First-principles data

Compound  System  Functional  Remark  Harmonic vibrational wavenumber ν̃ [cm^-1]  ν̃_harm with H replaced by ²H [cm^-1]
(101)-oriented alpha-cristobalite SiO₂ with 4.9 Q3 Si-OH surface sites per nm²  band of the O-H stretch of weakly hydrogen-bonded OH bonded to Hf and Si (one mode per cell) at the reacting site after the step Al-O-H* + HfCl4 → Al-O-HfCl3* + HCl (earlier: AlMe3 monomer binds at O-H and loses Me as CH4, then H2O replaces the grafted group's Me with OH, releasing CH4 (twice)), simulation cell of 1.6 nm²  r2SCAN+rVV10  such values missed their lab check in r2SCAN+rVV10; the product may have lower forms  3493  2543